Computed values

RbIF [Fmmm, No. 69] by HSEsol → theoretical E_gap 2.5 eV
Ta2FeIr2NiZn2 [P-4m2, No. 115] by PBEsol+DMFT → largest long-lived d-shell local moment in the paramagnetic state 0.460 Bohr magnetons, largest instantaneous d-shell magnetic moment 1.772 Bohr magnetons